First-principles data

crystal  system  method  remark  result
amorphous In-Ga-Zn oxide (In:Ga:Zn = 5:1:3)  In atom (bonded to 6 O at 2.08 to 2.41 Å), defect-free, quenched sample 1  HSE06 on r2SCAN geometries  such values missed their lab check, which had only other elements; a learned potential made the glass  quadrupole coupling C_Q of ¹¹⁵In 284 MHz
amorphous InGaZnO4  In atom (bonded to 6 O; 3.64 Å from the defect) at interstitial H (charge -1; as H on metal; nearest metals Zn at 1.6 Å, Zn at 1.8 Å, In at 2.7 Å, In at 2.7 Å and Zn at 3.2 Å)  HSE06 on r2SCAN geometries  such values missed their lab check, which had only other elements; a learned potential made the glass; usually not the lowest form at this charge; includes a lasting rearrangement of the glass; the sign means little, as η is near 1  quadrupole coupling C_Q of ¹¹⁵In 284 MHz
amorphous In-Ga-Zn-O (In:Ga:Zn = 2:2:1)  In atom (bonded to 5 O at 2.05 to 2.37 Å), defect-free, melt-quenched sample 4  r2SCAN with semicore states  such values missed their lab check, which had only other elements; a learned potential made the glass; the sign means little, as η is near 1  quadrupole coupling C_Q of ¹¹⁵In -219 MHz
amorphous In-Ga-Zn-O (In:Ga:Zn = 4:2:3)  In atom (neighbours O at 2.06, 2.06 and 2.11 Å; H at 1.73 Å; nearest metal Zn at 3.17 Å; 1.73 Å from the defect) at an O vacancy holding two H (charge 0; as two H on metals; the missing O was bonded to 4 In; nearest metals In at 2.1 Å, In at 2.2 Å, In at 2.6 Å, In at 2.6 Å and In at 3.3 Å)  LAK on r2SCAN geometries  such values missed their lab check, which had only other elements; a learned potential made the glass; the sign means little, as η is near 1  quadrupole coupling C_Q of ¹¹⁵In 300 MHz; field-gradient asymmetry η 0.92